low-density amorphous structure of InGaZnO4 at 4.75 grams per cubic centimetre, H atom (of a hydroxyl; nearest O at 0.980 and 2.08 Å; its O has In at 2.22 Å (which has 5 O), In at 2.27 Å (5 O), In at 2.33 Å (5 O)) at an O vacancy holding two H (charge +2; as one H on metal and a hydroxyl; the missing O was bonded to 2 In, 1 Ga and 1 Zn; nearest metals Ga at 1.9 Å, In at 2.2 Å, In at 2.6 Å, Zn at 2.6 Å and Zn at 3.5 Å) by LAK on r2SCAN geometries (remark: such values missed their lab check, which had only other elements; a learned potential made the glass) => C_Q(²H) 0.256 MHz, quadrupolar asymmetry parameter ηQ 0.07